[HSE06] Cr-for-Hf substitution in a freestanding 1T-phase HfSe₂ monolayer (remark: a carrier spreads over the cell; such sites, shapes and spins missed their lab check): nearest-neighbor Cr–Se distance in charge state 0 = 2.60 Å, atomic charge of Cr by Bader partitioning, total charge 0 = 1.27 e
[HSE06] Cr on Mo's site in free-standing monolayer 2H-MoSe2 (remark: such sites, shapes and spins missed their lab check): nearest-neighbor Cr–Se distance in charge state +1 = 2.46 Å, atomic charge of Cr by Bader partitioning, total charge +1 = 1.07 e, nearest-neighbor Cr–Se distance in charge state 0 = 2.47 Å, atomic charge of Cr by Bader partitioning, total charge 0 = 1.07 e, nearest-neighbor Cr–Se distance in charge state -1 = 2.44 Å, atomic charge of Cr by Bader partitioning, total charge -1 = 1.10 e
[DD-RSH-CAM] 2H-WSe₂ [#194], Crᵢ: shortest Cr–Se bond length, q = +2 = 2.55 Å, shortest Cr–Se bond length, q = +1 = 2.60 Å, shortest Cr–Se bond length, q = 0 = 2.59 Å
[r2SCAN] sphalerite ZnSe, Cr_Zn: shortest Cr–Se bond length, q = -1 = 2.53 Å, chromium displacement from the lattice site in the -1 charge state = 0.01 Å